Simulation summary

Calculations on GaBaGe (space group P6$_{3}$/mmc) (DFT-r2SCAN optimised crystal structure) with hybrid DFT (HSE06) yield a (ρ₀λ)_a, constant mean free path of 24.4 ×10⁻¹⁶ Ω m², a ρ₀λ product along c (constant mean free path approximation) of 28.4 ×10⁻¹⁶ Ω m² and a ρλ (constant λ, from direction-averaged σ) of 25.6 ×10⁻¹⁶ Ω m².